Simulation summary

DFT (PBEsol) gives PdTa₂O₆ (P4₂/mnm) (remark: doubtful: a missing or small moment may come from starting with too little spin, or none) a density of electronic states g(E) within roughly 0.4 eV on either side of the Fermi level of 0.475 states/eV per atom.
PET-MAD-S 1.6 (machine-learned potential) gives Ru₂Ni₆Si₃Ge (Pm) (+0.5% (100) biaxial strain) an E_strained − E_unstrained of 0.362 meV atom⁻¹ and an average in-plane normal stress (+ tensile, − compressive) of 0.984 GPa.